Computed values

ScBN2 in P-3m1 (on the lattice of AlBN2) was studied in rSCAN, where its calculated band gap equals 0.00 eV.

Within PBE, Sr2HfZrO6 in Amm2 (pressure: 12 GPa) is found to have a volume of 13.4 Å³/atom.